First-principles data

According to r2SCAN, tetragonal ZrCuSi2 (space group P4/nmm, No. 129) has a density ρ of 5.66 g cm⁻³, an E_compound − E_competing phases of 23 meV/atom, an energy of cohesion of 5.27 eV/atom and a Fermi-level density of states of 0.36 per eV per atom.
At the r2SCAN level, LiYZr2O6 (space group Pmn21) shows a density ρ of 4.82 g cm⁻³, an E_compound − E_competing phases of 82 meV/atom and an energy of cohesion of 6.89 eV/atom.